{"compound": "V3Mo2Rh", "space_group": "P4/mmm, tetragonal", "method": "r2SCAN", "maximum ρλ over the transport axes [×10⁻¹⁶ Ω m²]": 17.0}
{"compound": "KAcSn2Cl8", "space_group": "P-1, triclinic", "method": "r²SCAN+rVV10", "barycentre of the filled part of the Sn 5s band referenced to the valence band edge Ev [eV]": -4.06, "number of 5p electrons per tin atom in filled states": 1.4, "number of 3p electrons per chlorine atom in filled states": 5.5, "barycentre of the filled part of the Cl 3p band referenced to the valence band edge Ev [eV]": -2.06}
{"compound": "eta-carbide W6Co6C", "method": "r²SCAN with spin–orbit coupling", "orbital magnetic moment of tungsten with spins along the a axis [Bohr magnetons]": -0.010}
{"compound": "YV2Si2", "space_group": "I4/mmm, tetragonal", "method": "r2SCAN", "theoretical Eg [eV]": 0.00}
{"compound": "Ti3NiIr2ZnAl2", "space_group": "Amm2, orthorhombic", "method": "r2SCAN", "density of states at the Fermi energy [per eV per atom]": 0.50}
{"compound": "Na2ZnSn3", "space_group": "Cm", "method": "r2SCAN", "atomic volume [Å³/atom]": 26.1}
{"compound": "K3Na2I3Br2", "space_group": "I4/mmm, tetragonal", "method": "r²SCAN shifted to the HSE06 gap with spin–orbit coupling", "long-wavelength index of refraction": 1.67, "optical permittivity ε_opt": 2.78, "index of refraction at 589 nm": 1.70, "long-wavelength birefringence": 0.001, "birefringence at 589 nm": 0.001, "νd": 26}
{"compound": "calcite LuBO3", "method": "r²SCAN shifted to the HSE06 gap", "long-wavelength index of refraction": 1.78, "optical permittivity ε_opt": 3.16, "index of refraction at 589 nm": 1.80, "long-wavelength birefringence": 0.054, "birefringence at 589 nm": 0.056, "νd": 66}